Formula & Symmetry & Case & Theory & Result \\
\hline
rhombohedral Sr$_3$Al$_2$O$_6$ & R$\bar{3}$m & - & r2SCAN & K$_0$ 104 GPa \\
Ag3CdIn & P21/m & (010) surface & r2SCAN & work function Φ 4.37 eV \\